Simulation summary

r2SCAN gives monoclinic Ca$_{2}$FeSn$_{2}$ [C2/m] a formation energy per atom of -0.45 eV per atom. r2SCAN gives GdTc2P2 [I4/mmm] a μ_0M_s of 1.01 T and a spin polarisation at the Fermi level of -4 %. r2SCAN+rVV10 predicts that trigonal Pt$_{3}$GeBi$_{5}$ [P31m] has an average net Bader charge per Pt atom of -0.84 e, an average net Bader charge per Ge atom of 0.31 e and an average net Bader charge per Bi atom of 0.44 e. r2SCAN gives orthorhombic Ca$_{2}$LaZn$_{2}$ [Cmcm] a V/N of 28.5 Å³ per atom. r2SCAN gives LaPtSnH2 [P63/mmc] an average interband ε₂ between 800 and 2500 nm of 20. r2SCAN gives tetragonal LiCd$_{2}$GaO$_{4}$ [I$\bar{4}$] a V/N of 13.2 Å³ per atom. r2SCAN predicts that tetragonal Ca$_{2}$Pt$_{7}$AlSi$_{3}$ [I$\bar{4}$m2] has a spectral extent of optical hyperbolicity of 0.00 eV and an average interband ε₂ between 800 and 2500 nm of 32. r2SCAN gives orthorhombic CaMn$_{4}$P$_{2}$ [Cmmm] a stiffness matrix element C$_{44}$ of 17.0 GPa, a stiffness matrix element C$_{55}$ of 58.7 GPa and a stiffness matrix element C$_{66}$ of 13.9 GPa.